atomic hydrogen adsorbed on rhodium (111) with CN preadsorbed at 2.0 per nm², slab area 1.01 × 10⁻¹⁴ cm² per cell
functional: rev-vdW-DF2
smallest bond length between H of the adsorbate and Rh of the surface: 1.83 angstrom